Computed values

According to r2SCAN+rVV10, 2,2,6,6-tetramethyl-3,5-heptanedione (enol) adsorbed on α-cristobalite SiO2(101) with 2.4 OSiMe3 and 2.4 OH per nm² (molecular adsorption, coverage 0.61 nm⁻²) (remark: one of several forms of this termination) has a shortest hydrogen bond donated by surface O-H groups, H···O distance of 1.73 Å, a largest adsorption-induced change in C-C bond length of 0.013 Å and a largest change in oxygen-hydrogen bond length on adsorption of -0.011 Å.